Crystal	Case	Theory	Remark	Activation energy from the adsorbed reactant [eV]	Reverse activation barrier from the separately adsorbed products [eV]	ΔETS relative to the clean surface (gas-phase reference for both) [eV]
dissociation of adsorbed CH3OH to adsorbed CH3 and OH on the Mo(321) surface with CH2CHCH2 preadsorbed at a coverage of 2.7 nm⁻²	in-plane cell area 1.11 nm²	r²SCAN+rVV10//rev-vdW-DF2	the same calculation in rev-vdW-DF2 missed its lab check on clean surfaces' barriers; a structure isn't fully relaxed	0.73	2.91	0.28